With HSE, we obtain for the (v_Al + Ga_Al) complex in α-Al₂O₃ [R3̄c, no. 167] (charge -2, spin 1/2, about C1 symmetry, nucleus: Al with 6 O at 1.86 to 1.94 Å, 1.89 Å from the atom with the most spin) a quadrupole coupling eQVzz/h of ²⁷Al of -3.52 MHz, a field-gradient asymmetry η of 0.69, a net spin on the atom (in its Voronoi cell) of -0.005 electrons, a net s spin on the atom (in its PAW sphere) of -0.002 electrons, a net p spin on the atom (in its PAW sphere) of -0.004 electrons and a net d spin on the atom (in its PAW sphere) of -0.001 electrons. Calculations on Ti on Al's site next to Zr on Al's site in wurtzite AlN [P63mc] (charge -1, spin 1/2, about Cs symmetry, nucleus: Al with 4 N at 1.87 to 1.88 Å, 2.83 Å from the atom with the most spin, mean of 2 alike) with HSE (remark: the ground state is unsure) yield a quadrupole coupling eQVzz/h of ²⁷Al of -3.21 MHz, a field-gradient asymmetry η of 0.48, a net spin on the atom (in its Voronoi cell) of 0.044 electrons, a net s spin on the atom (in its PAW sphere) of 0.001 electrons, a net p spin on the atom (in its PAW sphere) of 0.002 electrons and a net d spin on the atom (in its PAW sphere) of 0.008 electrons. With HSE, we obtain for the (Al_Si + Al_Si) complex in sinoite (Si₂N₂O) (charge +1, spin 3/2, about C1 symmetry, nucleus: Al with 1 O at 1.67 Å and 3 N at 1.79 to 1.89 Å, part of the defect, 1.88 Å from the atom with the most spin) a quadrupole coupling eQVzz/h of ²⁷Al of -10.9 MHz, a field-gradient asymmetry η of 0.74, a net spin on the atom (in its Voronoi cell) of -0.004 electrons, a net s spin on the atom (in its PAW sphere) of -0.005 electrons, a net p spin on the atom (in its PAW sphere) of -0.010 electrons and a net d spin on the atom (in its PAW sphere) of 0.003 electrons.